rev-vdW-DF2 run on Cr2NiPt5 in I4/mmm, tetragonal (remark: doubtful: it includes the strain energy of another functional's geometry) finished: heat of formation = -0.2 eV/atom